Computed values

Crystal; Space group; Case; Theory; Remark; Result
In4Se3S; P3m1; under +1% of biaxial strain in the (0001) plane; HSE06; -; "calculated largest spacing between adjacent energy levels near the Fermi level 1.034 eV; calculated gap between the highest occupied and lowest unoccupied levels 1.034 eV"
Rb2S3 (rubidium sulfide); Cmc21; -; HSE06@PBE; -; calculated direct gap E_g,dir 2.378 eV
CdHg2Zn3Se6 (cadmium mercury zinc selenide); Cm; (010) surface plane, film thickness 6.3 Å; PBE; -; specific surface energy 0.21 J/m2
antifluorite Li2S; Fm-3m; (110) surface, 8.1 Å film; HSE06@PBE; -; calculated direct gap E_g,dir 4.515 eV
ordered Mg0.5Zn0.5Se(10-10) slab; P63mc; film thickness 3.6 Å; PBE; -; "mean nearest-neighbour distance 2.427 Å; z_max − z_min of the slab's atomic positions 2.470 Å; shortest interatomic distance 2.390 Å"
MoSTe; P-3m1; neutral Te vacancy, -0.8% biaxial epitaxial strain on (0001) (ordered-phase indexing), 24-atom simulation cell; LDA; doubtful; net spin magnetization integrated over the cell 0.002 μB
In; -; (001)-oriented film, ca. 12 Å thick, outermost indium exchanged for iron; PBEsol; -; "near-E_F spin polarization -59.50 %; maximum atom-resolved spin moment 2.301 μB"
Sb2Se3; -; sheet; PBE0@PBE; -; ionization energy 6.06 eV